Calculated properties

Compound & Symmetry & Case & Theory & Remark & Result \\
\hline
M-YTaO4 & C2/c & Y on Ta's site, in the growth that favours it most & r²SCAN with HSE06 band edges & further charges may be stable & formation energy for E_F in the middle of the band gap 0.23 eV \\
hafnon (HfSiO₄) & - & V_O-V_Si complex & r²SCAN & the host may rearrange around v_O–v_Si(+1); v_O–v_Si can rearrange into a lower defect; v_Si can rearrange into a lower defect & E_bind ((V_O-V_Si)⁺¹ formed from V_O⁺² + V_Si⁻¹, > 0 is attractive) 4.37 eV \\